Calculated properties

crystal & case & method & remark & quadrupole coupling C_Q of ¹⁷O [MHz] & field-gradient asymmetry η \\
\hline
reduced-density amorphous InGaZnO$_{4}$ (ρ = 5.24 g cm⁻³) & O atom (bonded to 2 In and 2 Zn at 1.93 to 2.16 Å), defect-free, quenched sample 2 & r²SCAN & such values missed their lab check; a learned potential made the glass & 2.24 & 0.68 \\